DFT results

When the (001) surface of α-PbO2-type (Pbcn) GeO2 (in H2O at Δμ = -1.0 eV (reference: free H2O molecule at 0 K), lowest-γ termination found) is calculated with r2SCAN+rVV10 (remark: not checked against measurements), the water coverage is 10.9 H2O per nm².